At the r²SCAN level, Cs3Ag2I (P4/mmm) shows an electron effective mass of 0.36 m0.
According to GGA-PBEsol, orthorhombic Rh-Co-Ni compound Rh3Co4Ni (#25) has a total magnetic moment per atom of 1.10 μB/atom.
At the LDA level, orthorhombic Ba-Pd compound Ba4Pd (#43) shows an electronic density of states near the Fermi level (within about 0.2 eV) of 0.750 states/eV per atom.
At the PET-OMat-S (machine-learned potential) level, hexagonal uranium platinum boride UPt4B (#191) (+0.5% biaxial strain parallel to (11-20)) shows an average volume per atom of 16.6 Å^3/atom.
At the TM level, trigonal As3In4N (#156) shows an average volume per atom of 24.7 Å^3/atom.
According to HSE, monoclinic Ge3Nb2Si3Zr (#5) has a calculated energy gap of 0.00 eV.
At the M06-HF level, monoclinic AgGaOS (#14) shows a calculated minimum direct band gap of 7.298 eV and a median optical transition energy of 13.15 eV.
At the MACE-MPA-0+D3(BJ) (machine-learned potential) level, monoclinic barium strontium bismuth oxide BaSrBi4O8 (#8) shows an average volume per atom of 19.1 Å^3/atom.
According to PET-OMAD-S (machine-learned potential), Sr2Ca2Bi2Se (I4/mmm) has an enthalpy of formation of -1.18 eV per atom.
At the PET-OMat-S+D3(BJ) (machine-learned potential) level, tetragonal gallium telluride Ga2Te5 (#87) (ε = +3% along [100], all other strain components zero) shows a strain-induced change in total energy of 3.940 meV per atom and a stress along the uniaxial loading direction (positive for tension) of 1.297 GPa.
At the r²SCAN level, trigonal C4HfSi2Zr (#156) (+1.5% biaxial strain parallel to (0001)) shows a calculated energy gap of 1.22 eV.
According to r2SCAN+D3(BJ), monoclinic C16F8I2 (#14) (remark: doubtful) has an electron effective mass of 2.55 m0.